Computed values

According to PBEsol on HSE06 geometries, the W_Hf defect in monoclinic HfO2 (charge 0, spin 1, about C1 symmetry, nucleus: Hf with 7 O at 2.04 to 2.25 Å, 3.4 Å from the atom with the most spin) (remark: hardly checked against measurements for such a metal; the isotropic part lacks core polarization) has an isotropic ¹⁷⁷Hf hyperfine coupling a of 7.40 MHz and an axial ¹⁷⁷Hf hyperfine coupling b (A∥ = a + 2b) of 0.21 MHz.